Calculations on L12 TiPd₃ (Pm3̄m) (biaxial ε_∥ = +1.2%, (111) plane) with DFT (PBEsol) (remark: doubtful: the average over energy may be far from the value at the Fermi level itself, and can even change the other way) yield an electronic density of states near the Fermi level (within about 0.2 eV) of 0.591 states/eV per atom and a mean Fermi speed of 2.019 10⁵ m/s.

With DFT (PBEsol), we obtain for Nb₃V₅Pd (Imm2) an electronic density of states near the Fermi level (within about 0.2 eV) of 1.011 states/eV per atom.

With DFT (PBEsol), we obtain for NbPt5Zn2 (I4/mmm) an electronic density of states near the Fermi level (within about 0.2 eV) of 0.411 states/eV per atom.

With PBEsol+U+SOC, we obtain for La₃Mg₄Sc (P4/mmm) an electronic density of states near the Fermi level (within about 0.2 eV) of 1.034 states/eV per atom.

Calculations on In4C3 (R-3m) with HSE06 hybrid DFT yield an electronic density of states near the Fermi level (within about 0.2 eV) of 0.013 states/eV per atom.

With OFR2, we obtain for orthorhombic WP₂ an electronic density of states near the Fermi level (within about 0.2 eV) of 0.176 states/eV per atom.

Calculations on CoRuCuAl₂ (P4mm) (+3.6% shear deformation between [001] and [100]) with r2SCAN meta-GGA yield an electronic density of states near the Fermi level (within about 0.2 eV) of 0.660 states/eV per atom, an E(ε) − E(0) of 6.814 meV/atom and a shearing stress (τ) of 4.925 GPa.

Calculations on Hf₃NbC₂N₂ (R3̄m) with DFT (PBEsol) (remark: doubtful: the k-mesh, or the interpolation on it, may be too coarse) yield an electronic density of states near the Fermi level (within about 0.2 eV) of 0.282 states/eV per atom.

Calculations on RhNiCu₃Al₅ (P4mm) (biaxial ε_∥ = +2%, (100) plane) with r2SCAN meta-GGA yield an electronic density of states near the Fermi level (within about 0.2 eV) of 0.290 states/eV per atom, an E(ε) − E(0) of 3.849 meV/atom and an average of the two in-plane principal stresses (tension taken as positive) of 2.317 GPa.

With MS-B86bl, we obtain for Hf₂Ag₅ (I4/mmm) an electronic density of states near the Fermi level (within about 0.2 eV) of 0.355 states/eV per atom.

With rev-vdW-DF2, we obtain for h-GaTe (at p = 4 GPa) an electronic density of states near the Fermi level (within about 0.2 eV) of 0.037 states/eV per atom.

Calculations on Al8Ge (I4/mmm) with r2SCAN meta-GGA yield an electronic density of states near the Fermi level (within about 0.2 eV) of 0.378 states/eV per atom.

With WC, we obtain for Ta₅W₂ (R3̄m) an electronic density of states near the Fermi level (within about 0.2 eV) of 0.971 states/eV per atom.

With WC, we obtain for TiC (P6̄m2) an electronic density of states near the Fermi level (within about 0.2 eV) of 0.201 states/eV per atom, a mean Fermi speed of 2.433 10⁵ m/s and an E − E_rocksalt of 698.2 meV/atom.

Calculations on Sc5Ag4In (P4/mmm) with vdW-DF3-opt1 yield an electronic density of states near the Fermi level (within about 0.2 eV) of 0.831 states/eV per atom.

Calculations on Zr4PSe5 (C2/m) (+1.6% biaxial strain in the (001) plane) with HSE06 hybrid DFT yield an electronic density of states near the Fermi level (within about 0.2 eV) of 0.247 states/eV per atom, an E(ε) − E(0) of 5.880 meV/atom and an average of the two in-plane principal stresses (tension taken as positive) of 2.479 GPa.